Computed values

According to r²SCAN, Y2SnBi (space group Cmcm) has a volume per atom of 29.6 A^3/atom.
At the r²SCAN level, trigonal CaAl₄As₄S (space group P3m1, #156) shows a density ρ of 3.45 g/cm³, a decomposition energy ΔEd (compound minus competing phases) of 50 meV per atom and an atomization energy per atom of 4.03 eV/atom.
At the r²SCAN+rVV10 level, trigonal Mn₄Fe₃Sb₃ (space group P3̄m1, #164) shows a formation energy per atom of -0.04 eV/atom.
At the PBEsol+DMFT at 600 K with a fixed double counting level, tetragonal CoPd₃Se₄ (space group P4₂/m, #84) (double counting: fixed, bands: pbesol, kelvin: 600) shows a proportion of states on the magnetic ions at the poorer edge of the DMFT band gap, defined as 0 if the gap is absent or set by a broad band of 0.00 %.
As measured, Ca2SiO4 (phase not stated) has a Young's modulus of 140 GPa. At the r²SCAN level, cubic Ca₂SiO₄ (space group Fd3̄m, #227) shows a rigidity modulus of 81 GPa and a tensile modulus of 205 GPa.
At the r²SCAN+U level, trigonal Ni₆Fe₂O₉ (space group P3̄1m, #162) shows a formation energy per atom of -1.33 eV/atom.
At the r²SCAN level, tetragonal Ta₄Ge (space group I4/mmm, #139) shows a net magnetic moment μ of 0.00 Bohr magnetons per atom.
According to r²SCAN, rhombohedral Co₃CuSb₁₂ (space group R3̄, #148) has a density ρ of 7.37 g/cm³, a decomposition energy ΔEd (compound minus competing phases) of 45 meV per atom, an atomization energy per atom of 3.08 eV/atom and a DOS at EF of 0.28 per eV per atom.
At the r²SCAN level, monoclinic V₆SiC₃ (space group P2₁/m, #11) shows a density ρ of 5.68 g/cm³, a decomposition energy ΔEd (compound minus competing phases) of 91 meV per atom, an atomization energy per atom of 6.10 eV/atom and a DOS at EF of 0.54 per eV per atom.
At the r²SCAN level, SrAg2Al (space group Pnma) shows a net magnetic moment μ of 0.00 Bohr magnetons per atom.
At the r²SCAN level, tetragonal SrCoN (space group I4/mmm, #139) shows a bulk modulus of 69 GPa.
According to r²SCAN, orthorhombic Zr₅Os₂B₈ (space group Immm, #71) has a rigidity modulus of 169.9 GPa and a tensile modulus of 413 GPa.
At the r²SCAN+U level, monoclinic MgFe₄V₂O₁₂ (space group Cm, #8) shows a rigidity modulus of 36 GPa and a tensile modulus of 99 GPa.
According to r²SCAN, rhombohedral Co₃NiAlSi₃ (space group R3, #146) has a rigidity modulus of 123 GPa and a tensile modulus of 311 GPa.
According to r²SCAN+U, triclinic NiGeRuO₅ (space group P1̄, #2) has a volume per atom of 11.0 A^3/atom.
According to r²SCAN, CsW4O12 (space group Im-3m) has a net magnetic moment μ of 0.00 Bohr magnetons per atom.